{"formula": "NiCoGe2", "sg": "#31", "xc": "PBE", "density [g cm⁻³]": 8.097, "mean nearest-neighbor separation [Å]": 2.343, "unit-cell edge length a [Å]": 3.406, "lattice parameter b [Å]": 5.318, "c lattice constant [Å]": 5.954, "average nearest-neighbor distance at the 8-coordinate Ge site [Å]": 2.524}